Relaxed structures from a DFT study of these cases:
- an O vacancy with added N near the interface of amorphous HfO2 on amorphous InGa3Zn2O8
- an O vacancy near the interface of amorphous HfO2 on amorphous InGa3Zn2O8

They can include metastable forms and reference structures, such as a clean host or a free molecule. Learned potentials proposed many of the starting structures, and made any amorphous part.

A periodic cell (Ga30Hf40In10NO159Zn20, charge +5), relaxed in r2SCAN:
260
Lattice="11 0 0 0 11 0 0 0 25.96" pbc="T T T"
O 6.029 8.584 0.324
O 0.806 1.39 0.487
Ga 1.684 9.328 0.461
Zn 7.337 3.119 0.725
O 0.234 8.081 0.657
O 4.159 10.824 0.676
O 4.423 5.73 0.778
O 9.757 5.947 0.82
O 3.199 8.339 0.961
In 10.279 2.818 1.157
O 7.679 10.626 1.278
N 8.132 0.762 1.393
O 1.672 5.627 1.384
O 7.084 5.644 1.529
Zn 4.907 1.349 1.551
In 9.903 9.525 1.732
O 9.327 0.778 1.856
Zn 6.8 7.643 1.903
O 1.001 10.261 1.946
Ga 0.245 6.612 1.994
O 5.993 2.796 2.082
Zn 5.393 4.677 2.116
Ga 4.379 9.552 2.08
Ga 1.47 1.141 2.256
O 8.624 3.513 2.291
O 8.654 7.949 2.354
O 3.206 1.71 2.495
Ga 8.728 5.429 2.503
In 3.133 6.641 2.576
O 0.642 2.84 2.702
O 5.057 7.861 2.864
O 5.56 10.902 2.979
O 1.291 7.692 3.112
O 10.451 5.54 3.325
O 4.089 4.888 3.535
Zn 7.349 2.679 3.615
Zn 2.997 3.223 3.633
O 3.23 9.796 3.558
Ga 1.34 9.474 3.768
O 10.097 9.707 3.898
Zn 3.899 0.518 4.075
Ga 0.265 4.065 4.053
O 1.115 0.582 4.152
O 8.007 6.001 4.17
Ga 6.662 10.593 4.396
In 8.859 7.961 4.481
In 10.069 0.742 4.687
O 7.957 0.949 4.732
Ga 5.236 7.843 4.739
O 6.907 8.825 4.692
O 1.884 4.346 4.841
O 3.297 7.006 4.873
O 10.172 2.94 5.049
O 6.452 3.502 5.041
O 3.533 1.961 5.254
Ga 3.486 5.233 5.371
Ga 7.085 5.133 5.497
O 1.428 9.235 5.622
O 5.696 6.332 5.683
O 5.779 0.24 5.892
In 1.797 1.128 6.155
Zn 4.944 2.877 6.239
Ga 2.664 8.085 6.237
O 9.631 7.828 6.383
O 4.507 8.649 6.392
O 10.762 0.255 6.62
Ga 7.378 1.077 6.739
Ga 10.358 3.376 6.844
Zn 10.898 9.202 6.811
O 4.043 4.503 6.944
Ga 4.745 10.332 7.141
O 7.859 5.147 7.185
O 10.471 5.119 7.317
O 0.95 2.591 7.358
Zn 5.633 7.132 7.431
O 3.001 10.907 7.38
O 6.244 2.285 7.546
O 8.982 2.255 7.509
Ga 9.053 6.564 7.613
O 8.279 10.69 7.663
O 1.992 7.381 7.767
Ga 9.831 0.607 8.234
O 7.371 7.6 8.206
Zn 0.863 5.843 8.353
O 5.81 10.423 8.584
In 7.628 3.595 8.651
O 0.374 9.77 8.675
Ga 7.426 9.38 8.837
Ga 4.161 4.636 8.901
O 4.529 6.612 8.923
Ga 2.176 10.279 8.943
Zn 1.729 2.649 9.043
O 3.74 2.816 9.149
Zn 5.438 1.5 9.197
O 10.168 6.897 9.19
Ga 2.835 7.349 9.498
O 5.997 4.59 9.649
O 2.342 5.426 9.636
O 3.476 9.136 9.555
O 1.925 0.747 9.959
O 9.871 1.008 10.028
Ga 10.689 8.675 10.046
O 7.15 2.036 10.055
O 8.916 9.342 10.092
In 6.31 6.628 10.232
O 8.842 4.169 10.389
O 6.403 8.825 10.472
O 1.32 7.83 10.618
Ga 9.539 5.87 10.678
Ga 4.835 9.851 10.704
O 4.825 0.666 10.798
O 1.118 3.11 10.782
Ga 8.275 0.948 11.014
Zn 0.459 0.464 11.135
In 3.296 1.966 11.207
O 8.148 6.881 11.193
Zn 7.181 3.505 11.489
Ga 1.838 4.757 11.463
O 3.574 4.005 11.666
O 10.951 5.309 11.698
Ga 7.935 8.83 11.678
O 5.04 6.67 11.882
O 0.062 9.607 11.861
In 10.226 3.174 12.027
O 7.702 10.695 12.217
O 4.45 9.308 12.39
O 8.311 2.145 12.485
Ga 4.733 5.041 12.549
Ga 1.139 8.051 12.506
O 10.934 1.312 12.805
O 2.122 6.331 12.832
O 2.774 0.929 12.924
O 6.314 4.208 12.982
Zn 5.682 8.043 13.169
O 1.313 3.744 13.299
O 10.594 7.397 13.414
O 7.57 8.276 13.377
Zn 10.37 10.439 13.46
Zn 3.44 10.232 13.612
O 9.73 4.209 13.872
Hf 0.278 5.522 13.883
Hf 7.434 0.853 14.07
Hf 1.519 1.944 14.075
O 2.088 8.627 14.089
O 4.365 5.232 14.412
Zn 8.935 7.463 14.453
O 5.736 2.086 14.697
Hf 3.216 6.92 14.684
O 8.948 10.72 14.738
Hf 5.888 4.069 15.014
O 4.953 7.946 14.972
O 0.598 10.92 15.048
O 6.129 10.652 15.202
O 8.446 2.182 15.359
O 1.742 5.633 15.363
O 2.988 2.379 15.489
O 3.348 10.552 15.522
O 0.301 2.372 15.694
O 7.471 5.086 15.676
O 10.19 5.94 15.675
Hf 9.285 4.063 15.885
Hf 9.961 0.922 16.077
Hf 4.622 0.998 16.057
O 8.033 7.908 16.103
Hf 1.614 9.52 16.112
Hf 6.235 8.897 16.316
O 2.736 7.669 16.594
O 0.067 8.157 16.669
Hf 0.808 6.266 17.036
Hf 1.882 3.032 17.12
O 5.52 4.088 17.06
O 0.076 4.161 17.166
O 6.003 1.272 17.535
O 5.591 7.24 17.546
O 10.243 10.46 17.463
Hf 9.222 8.614 17.601
Hf 6.923 5.653 17.749
O 7.598 9.829 17.739
O 5.021 9.767 17.833
O 3.575 1.92 17.868
O 9.599 1.923 17.879
O 8.579 4.394 17.857
O 2.224 10.068 17.913
O 2.317 4.845 18.016
Hf 3.8 8.118 18.364
O 1.13 1.784 18.533
Hf 5.365 2.879 18.728
O 8.311 7.012 18.651
O 10.915 5.833 18.917
Hf 10.179 3.721 18.963
O 1.781 7.547 18.997
Hf 6.493 10.967 19.073
Hf 2.764 0.527 19.242
Hf 10.163 0.482 19.216
O 6.298 4.762 19.507
O 10.231 8.601 19.495
O 3.966 6.457 19.626
O 7.033 2.186 19.694
Hf 1.911 5.637 19.875
O 4.737 0.947 19.963
O 3.377 9.441 20.07
O 8.414 10.857 20.058
Hf 9.578 6.731 20.198
O 0.861 10.86 20.193
O 0.885 3.913 20.349
O 9.967 2.14 20.448
O 4.26 3.465 20.373
Hf 1.143 8.855 20.426
O 9.123 4.737 20.523
O 6.233 9.627 20.685
O 2.486 1.552 21.136
Hf 7.659 3.46 21.107
Hf 4.83 5.323 21.098
O 0.443 6.918 21.28
Hf 0.694 2.273 21.5
O 8.399 7.626 21.648
O 2.764 5.685 21.745
Hf 8.139 9.701 21.704
Hf 4.52 9.086 21.799
Hf 4.322 1.956 21.891
O 6.744 5.036 22.032
O 5.3 7.168 22.012
O 10.201 9.699 21.992
O 2.355 8.568 22.129
O 6.389 2.104 22.314
O 4.5 10.928 22.541
O 8.779 2.934 22.797
O 4.402 3.927 22.832
Hf 7.08 6.822 22.975
Hf 1.677 6.89 22.955
O 0.745 3.429 23.138
O 6.786 8.98 23.18
O 0.447 1.011 23.313
O 8.472 10.964 23.488
Hf 10.671 10.243 23.799
Hf 7.409 1.784 23.948
O 3.371 1.622 23.955
Hf 9.97 4.013 24.04
O 0.282 8.291 23.95
O 8.708 5.558 24.057
O 4.213 8.829 24.078
O 0.33 5.809 24.306
O 5.809 6.099 24.557
O 2.944 6.261 24.562
Hf 4.025 10.794 24.566
Hf 1.553 2.098 24.717
Hf 4.596 4.346 24.693
O 6.171 0.301 24.813
O 8.055 7.654 24.862
O 1.882 10.373 24.923
Hf 7.377 9.621 24.994
O 6.185 3.175 25.073
Hf 10.031 7.208 25.117
O 8.85 2.718 25.38
O 2.845 3.654 25.403
Hf 4.456 7.414 25.507
O 9.46 9.724 25.52
O 0.297 3.707 25.583
Ga 1.692 5.104 25.606
Zn 7.498 5.816 25.649

A periodic cell (Ga30Hf40In10NO159Zn20, charge +5), relaxed in r2SCAN:
260
Lattice="11 0 0 0 11 0 0 0 25.96" pbc="T T T"
N 6.345 0.724 0.215
O 6.054 8.595 0.275
O 0.92 1.318 0.459
Ga 1.667 9.255 0.571
O 7.272 0.072 0.683
Zn 7.323 3.2 0.723
O 4.452 5.672 0.737
O 0.188 8.122 0.721
O 4.071 10.787 0.654
O 9.71 6.035 0.898
O 3.22 8.313 0.988
In 10.206 2.506 1.232
O 1.667 5.696 1.427
O 7.083 5.687 1.54
Zn 4.852 1.373 1.618
In 9.884 9.831 1.811
Zn 6.797 7.689 1.925
O 1.08 10.265 1.989
O 6.014 2.829 2.091
Ga 0.237 6.677 2.062
Ga 4.338 9.559 2.135
Zn 5.409 4.695 2.168
O 9.583 0.819 2.334
Ga 1.49 1.147 2.293
O 8.62 3.517 2.264
O 8.547 8.309 2.313
O 3.231 1.71 2.539
Ga 8.741 5.381 2.505
O 0.743 2.912 2.638
In 3.131 6.648 2.651
O 5.051 7.86 2.873
O 5.564 10.89 2.928
O 1.337 7.715 3.148
O 10.44 5.588 3.365
O 4.077 4.899 3.549
Zn 7.389 2.629 3.604
O 3.249 9.792 3.633
Zn 2.966 3.232 3.666
Ga 1.317 9.488 3.84
Ga 0.284 4.084 4.008
O 10.258 9.604 3.996
O 7.98 6.075 4.102
Zn 3.9 0.515 4.166
O 1.164 0.602 4.16
In 8.862 8.011 4.441
Ga 6.649 10.61 4.374
In 10.046 0.792 4.468
O 6.894 8.851 4.722
O 7.917 0.951 4.789
Ga 5.237 7.868 4.763
O 1.869 4.392 4.864
O 3.306 7.016 4.909
O 10.177 2.978 5
O 6.474 3.531 4.999
O 3.5 2.003 5.278
Ga 3.478 5.24 5.401
Ga 7.101 5.163 5.456
O 5.708 6.346 5.679
O 1.479 9.287 5.698
O 5.7 0.253 5.845
In 1.746 1.113 6.157
Zn 4.96 2.894 6.209
Ga 2.671 8.088 6.279
O 9.604 7.842 6.367
O 4.511 8.647 6.431
O 10.688 0.293 6.524
Ga 7.377 1.089 6.705
Zn 10.833 9.271 6.728
Ga 10.353 3.384 6.8
O 4.064 4.513 6.958
Ga 4.729 10.349 7.139
O 7.859 5.165 7.153
O 10.466 5.119 7.319
O 0.911 2.57 7.379
Zn 5.638 7.126 7.436
O 3.004 10.961 7.404
O 6.238 2.285 7.525
O 8.966 2.288 7.483
Ga 9.06 6.572 7.594
O 8.254 10.712 7.668
O 2.003 7.343 7.783
Ga 9.825 0.643 8.177
O 7.368 7.6 8.227
Zn 0.863 5.828 8.352
In 7.63 3.607 8.622
O 0.364 9.792 8.636
O 5.795 10.43 8.583
Ga 7.42 9.395 8.826
Ga 4.169 4.64 8.91
O 4.534 6.611 8.938
Ga 2.163 10.289 8.934
Zn 1.728 2.648 9.045
Zn 5.436 1.503 9.183
O 3.738 2.825 9.165
O 10.165 6.904 9.183
Ga 2.834 7.349 9.506
O 3.462 9.141 9.547
O 6.013 4.595 9.659
O 2.342 5.426 9.654
O 1.926 0.746 9.976
O 9.864 1.021 9.991
O 7.146 2.052 10.038
Ga 10.687 8.684 10.004
O 8.916 9.35 10.084
In 6.324 6.642 10.227
O 8.842 4.184 10.379
O 6.4 8.839 10.475
O 1.308 7.841 10.612
Ga 9.541 5.884 10.67
Ga 4.826 9.859 10.687
O 4.837 0.674 10.802
O 1.113 3.114 10.789
Ga 8.274 0.963 10.986
Zn 0.429 0.469 11.11
In 3.3 1.963 11.207
O 8.155 6.893 11.21
Zn 7.172 3.521 11.461
Ga 1.84 4.758 11.463
O 3.573 4 11.687
O 10.947 5.318 11.704
Ga 7.938 8.847 11.665
O 5.051 6.667 11.883
O 0.057 9.615 11.86
In 10.218 3.185 12.009
O 7.715 10.714 12.205
O 4.42 9.305 12.371
O 8.311 2.157 12.47
Ga 4.745 5.039 12.546
Ga 1.131 8.064 12.496
O 10.937 1.32 12.799
O 2.119 6.344 12.833
O 2.792 0.946 12.946
O 6.33 4.21 12.986
Zn 5.671 8.061 13.149
O 1.317 3.758 13.306
O 10.597 7.407 13.428
O 7.553 8.314 13.371
Zn 10.378 10.448 13.456
Zn 3.423 10.23 13.605
O 9.736 4.207 13.878
Hf 0.279 5.529 13.884
Hf 7.443 0.857 14.052
Hf 1.508 1.955 14.062
O 2.083 8.629 14.096
O 4.375 5.23 14.416
Zn 8.933 7.509 14.419
O 5.741 2.087 14.688
Hf 3.221 6.919 14.671
O 8.95 10.719 14.732
Hf 5.899 4.069 15.006
O 4.96 7.946 14.966
O 0.597 10.909 15.062
O 6.135 10.652 15.199
O 8.45 2.177 15.361
O 1.754 5.634 15.362
O 2.982 2.369 15.493
O 3.356 10.537 15.53
O 0.295 2.361 15.696
O 7.479 5.079 15.698
O 10.209 5.926 15.691
Hf 9.303 4.053 15.882
Hf 4.617 0.996 16.032
Hf 9.959 0.908 16.083
O 8.054 7.919 16.085
Hf 1.623 9.511 16.118
Hf 6.246 8.89 16.298
O 2.759 7.661 16.593
O 0.085 8.144 16.685
Hf 0.823 6.251 17.036
Hf 1.879 3.005 17.12
O 5.532 4.069 17.074
O 0.085 4.142 17.175
O 5.972 1.24 17.534
O 5.617 7.204 17.536
O 10.245 10.444 17.471
Hf 9.232 8.598 17.597
O 7.605 9.815 17.742
Hf 6.94 5.616 17.751
O 5.038 9.718 17.847
O 3.563 1.9 17.876
O 9.606 1.899 17.896
O 8.593 4.364 17.869
O 2.219 10.054 17.938
O 2.327 4.808 18.021
Hf 3.835 8.07 18.356
O 1.123 1.764 18.55
O 8.336 6.993 18.644
Hf 5.343 2.848 18.724
O 10.934 5.813 18.927
Hf 10.198 3.697 18.967
O 1.81 7.503 18.981
Hf 6.488 10.943 19.064
Hf 10.174 0.454 19.229
Hf 2.749 0.517 19.257
O 6.336 4.705 19.539
O 10.259 8.594 19.508
O 3.985 6.397 19.618
O 7.024 2.146 19.658
Hf 1.92 5.599 19.874
O 4.714 0.92 19.99
O 3.389 9.388 20.082
O 8.412 10.834 20.061
Hf 9.599 6.733 20.201
O 0.866 10.821 20.221
O 4.258 3.442 20.387
O 0.888 3.893 20.377
Hf 1.198 8.817 20.397
O 9.973 2.115 20.465
O 9.131 4.734 20.511
O 6.215 9.637 20.701
Hf 7.62 3.495 21.012
Hf 4.806 5.297 21.127
O 2.465 1.547 21.168
O 0.463 6.911 21.281
Hf 0.672 2.271 21.546
O 8.39 7.631 21.635
Hf 8.111 9.714 21.719
O 2.768 5.675 21.754
Hf 4.534 9.074 21.82
Hf 4.304 1.937 21.919
O 6.726 5.02 22.043
O 5.303 7.157 21.993
O 10.12 9.751 22.095
O 2.352 8.562 22.154
O 6.386 2.145 22.264
O 4.491 10.91 22.629
O 8.803 3.011 22.773
O 4.367 3.9 22.864
Hf 7.082 6.796 22.954
Hf 1.681 6.876 22.979
O 0.705 3.465 23.174
O 6.76 8.953 23.19
O 0.446 1.02 23.369
O 8.263 0.026 23.52
Hf 7.527 1.926 23.834
O 0.268 8.228 23.932
Hf 10.756 10.206 23.868
O 3.294 1.581 23.99
Hf 9.988 4.04 24.139
O 8.685 5.533 24.097
O 4.189 8.779 24.078
O 0.336 5.788 24.403
O 5.82 6.112 24.541
O 2.942 6.256 24.581
Hf 3.735 10.686 24.573
Hf 4.597 4.365 24.724
Hf 1.524 2.188 24.752
O 6.026 0.32 24.941
O 8.099 7.633 24.85
O 1.777 10.179 24.916
O 6.214 3.2 25.024
Hf 7.469 9.505 24.979
Hf 10.058 7.217 25.197
O 8.831 2.677 25.387
O 2.838 3.675 25.433
Hf 4.463 7.392 25.535
O 9.491 9.746 25.49
O 0.231 3.678 25.718
Ga 1.671 5.096 25.694
Zn 7.483 5.813 25.666

A periodic cell (Ga30Hf40In10NO159Zn20, charge +5), relaxed in HSE06:
260
Lattice="11 0 0 0 11 0 0 0 25.96" pbc="T T T"
O 6.034 8.569 0.313
O 0.802 1.395 0.487
Ga 1.682 9.327 0.473
Zn 7.331 3.114 0.73
O 0.232 8.09 0.659
O 4.167 10.818 0.679
O 4.426 5.726 0.763
O 9.749 5.973 0.823
O 3.2 8.341 0.962
In 10.274 2.812 1.146
O 7.671 10.626 1.267
N 8.128 0.748 1.372
O 1.679 5.646 1.371
O 7.085 5.651 1.536
Zn 4.898 1.351 1.565
In 9.902 9.52 1.733
O 9.305 0.768 1.826
Zn 6.797 7.651 1.909
Ga 0.246 6.61 1.987
O 0.987 10.266 1.951
O 5.989 2.804 2.087
Zn 5.386 4.686 2.121
Ga 4.364 9.56 2.089
Ga 1.455 1.14 2.26
O 8.63 3.518 2.28
O 8.651 7.969 2.366
O 3.187 1.71 2.494
Ga 8.73 5.434 2.499
In 3.127 6.651 2.573
O 0.613 2.821 2.7
O 5.043 7.872 2.869
O 5.543 10.907 2.993
O 1.292 7.694 3.1
O 10.458 5.524 3.304
O 4.06 4.899 3.528
Zn 7.352 2.694 3.618
Zn 2.989 3.222 3.633
O 3.21 9.806 3.553
Ga 1.33 9.473 3.768
O 10.089 9.719 3.894
Ga 0.247 4.05 4.045
Zn 3.88 0.526 4.072
O 1.107 0.589 4.171
O 8.034 6.008 4.175
Ga 6.655 10.606 4.4
In 8.847 7.979 4.485
In 10.068 0.732 4.71
O 7.958 0.948 4.743
Ga 5.236 7.849 4.74
O 6.902 8.84 4.675
O 1.862 4.334 4.836
O 3.296 7.002 4.878
O 6.458 3.531 5.035
O 10.174 2.93 5.06
O 3.527 1.968 5.26
Ga 3.443 5.231 5.362
Ga 7.098 5.153 5.5
O 1.413 9.216 5.614
O 5.724 6.36 5.683
O 5.774 0.246 5.894
In 1.793 1.149 6.16
Zn 4.951 2.902 6.231
Ga 2.663 8.09 6.231
O 9.618 7.838 6.378
O 4.497 8.664 6.376
O 10.757 0.26 6.635
Ga 7.362 1.08 6.741
Ga 10.357 3.385 6.848
Zn 10.9 9.203 6.821
O 4.037 4.525 6.928
Ga 4.737 10.338 7.136
O 7.87 5.152 7.187
O 10.475 5.126 7.311
O 0.94 2.587 7.367
Zn 5.632 7.14 7.434
O 2.991 10.911 7.369
O 6.247 2.297 7.544
O 8.976 2.276 7.516
Ga 9.053 6.572 7.611
O 8.268 10.709 7.664
O 2.004 7.38 7.758
Ga 9.807 0.638 8.225
O 7.372 7.611 8.198
Zn 0.858 5.864 8.351
O 5.809 10.424 8.568
In 7.619 3.61 8.657
O 0.395 9.752 8.68
Ga 7.424 9.382 8.828
Ga 4.158 4.654 8.889
O 4.525 6.63 8.928
Ga 2.178 10.292 8.941
Zn 1.737 2.654 9.049
Zn 5.443 1.519 9.201
O 3.739 2.838 9.154
O 10.162 6.894 9.193
Ga 2.83 7.359 9.491
O 5.991 4.62 9.616
O 2.345 5.432 9.634
O 3.465 9.147 9.559
O 1.927 0.756 9.96
O 9.859 0.997 10.018
Ga 10.693 8.675 10.045
O 7.147 2.061 10.067
O 8.917 9.338 10.082
In 6.3 6.635 10.237
O 8.836 4.178 10.388
O 6.398 8.831 10.458
O 1.319 7.819 10.619
Ga 9.532 5.87 10.68
Ga 4.832 9.855 10.699
O 4.806 0.667 10.777
O 1.105 3.122 10.783
Ga 8.275 0.971 11.014
Zn 0.448 0.463 11.12
In 3.298 1.97 11.205
O 8.14 6.887 11.17
Zn 7.224 3.521 11.517
Ga 1.835 4.761 11.456
O 3.56 3.996 11.68
O 10.943 5.31 11.704
Ga 7.928 8.848 11.654
O 5.055 6.651 11.893
O 0.067 9.599 11.852
In 10.255 3.177 12.054
O 7.694 10.716 12.204
O 4.46 9.312 12.381
O 8.349 2.151 12.486
Ga 1.139 8.04 12.502
Ga 4.728 5.027 12.554
O 10.966 1.31 12.804
O 2.119 6.324 12.832
O 2.801 0.947 12.927
O 6.299 4.186 12.992
Zn 5.688 8.046 13.164
O 1.304 3.74 13.307
O 7.576 8.292 13.345
O 10.604 7.396 13.42
Zn 10.406 10.447 13.463
Zn 3.442 10.232 13.602
O 9.737 4.211 13.88
Hf 0.285 5.523 13.887
Hf 7.449 0.847 14.075
Hf 1.54 1.944 14.081
O 2.097 8.62 14.08
O 4.367 5.228 14.414
Zn 8.935 7.494 14.429
O 5.756 2.081 14.715
Hf 3.223 6.918 14.681
O 8.967 10.726 14.729
Hf 5.881 4.063 15.026
O 4.963 7.936 14.968
O 0.61 10.906 15.058
O 6.146 10.65 15.209
O 8.472 2.174 15.362
O 1.748 5.643 15.361
O 3.006 2.381 15.495
O 3.357 10.552 15.518
O 0.335 2.35 15.707
O 7.465 5.073 15.691
O 10.204 5.928 15.681
Hf 9.285 4.067 15.888
Hf 9.977 0.916 16.081
Hf 4.632 0.99 16.059
O 8.049 7.926 16.087
Hf 1.635 9.504 16.113
Hf 6.241 8.886 16.321
O 2.753 7.669 16.588
O 0.083 8.15 16.678
Hf 0.812 6.25 17.038
Hf 1.887 3.016 17.125
O 5.528 4.074 17.075
O 0.078 4.146 17.167
O 5.999 1.254 17.546
O 5.607 7.222 17.544
O 10.224 10.453 17.468
Hf 9.23 8.602 17.598
Hf 6.926 5.627 17.764
O 5.027 9.741 17.837
O 7.592 9.8 17.751
O 3.577 1.906 17.867
O 9.618 1.913 17.884
O 8.585 4.38 17.859
O 2.228 10.058 17.915
O 2.31 4.835 18.011
Hf 3.813 8.093 18.364
O 1.14 1.768 18.539
O 8.326 6.995 18.642
Hf 5.365 2.857 18.74
O 10.922 5.816 18.922
Hf 10.186 3.71 18.966
O 1.795 7.522 18.985
Hf 6.49 10.945 19.074
Hf 2.76 0.518 19.244
Hf 10.168 0.473 19.22
O 6.308 4.733 19.524
O 10.244 8.58 19.492
O 3.97 6.428 19.621
O 7.028 2.169 19.704
Hf 1.913 5.62 19.874
O 4.729 0.939 19.964
O 3.382 9.414 20.064
O 8.416 10.841 20.051
Hf 9.585 6.723 20.195
O 0.866 10.836 20.188
O 4.265 3.454 20.38
O 0.887 3.9 20.351
Hf 1.162 8.835 20.406
O 9.984 2.125 20.45
O 9.124 4.724 20.52
O 6.23 9.631 20.693
O 2.484 1.544 21.138
Hf 7.641 3.466 21.102
Hf 4.823 5.314 21.111
O 0.454 6.913 21.27
Hf 0.697 2.267 21.508
O 8.396 7.624 21.636
O 2.763 5.682 21.744
Hf 8.136 9.699 21.703
Hf 4.52 9.082 21.804
Hf 4.32 1.947 21.893
O 6.737 5.04 22.035
O 5.3 7.167 22.003
O 10.181 9.706 22.003
O 2.357 8.559 22.121
O 6.383 2.108 22.316
O 4.488 10.925 22.547
O 8.763 2.946 22.8
O 4.397 3.921 22.834
Hf 7.079 6.826 22.968
Hf 1.676 6.891 22.954
O 0.729 3.422 23.145
O 6.788 8.975 23.174
O 0.448 1.007 23.323
O 8.462 10.963 23.501
Hf 10.666 10.241 23.801
Hf 7.399 1.791 23.948
O 0.28 8.29 23.942
O 3.362 1.617 23.964
Hf 9.96 4.017 24.043
O 8.715 5.57 24.062
O 4.213 8.828 24.077
O 0.334 5.813 24.31
O 5.806 6.102 24.549
O 2.946 6.263 24.557
Hf 4.017 10.79 24.57
Hf 1.548 2.107 24.719
Hf 4.593 4.352 24.691
O 6.169 0.301 24.809
O 8.057 7.66 24.848
O 1.887 10.363 24.939
Hf 7.374 9.623 24.983
O 6.178 3.179 25.077
Hf 10.03 7.218 25.116
O 8.844 2.724 25.378
O 2.838 3.661 25.393
Hf 4.457 7.416 25.507
O 9.46 9.706 25.518
O 0.287 3.713 25.586
Ga 1.69 5.109 25.6
Zn 7.488 5.847 25.652
